crystal  symmetry  system  theory  defect formation enthalpy ΔH_f [eV]
Ge₃Si₆C  Cm  neutral interstitial H, 30-atom host supercell, chemical potentials taken from the elemental phases  PBEsol  -0.3